DFT results

crystal  system  functional  remark  C_Q(⁶⁷Zn) [MHz]  electric field gradient asymmetry parameter
InGaZnO<sub>4</sub> (amorphous)  Zn atom (bonded to 4 O; 3.30 Å from the defect) at an O vacancy holding one H (charge -1; as H on metal; the missing O was bonded to 1 In and 2 Zn; nearest metals Zn at 1.9 Å, In at 2.2 Å, Zn at 2.4 Å, Ga at 3.0 Å and Zn at 3.5 Å)  r2SCAN meta-GGA  such values missed their lab check; a learned potential made the glass; metals trap two of the electrons, and in HSE06 such forms are almost never as stable as charge +1  -15.0  0.54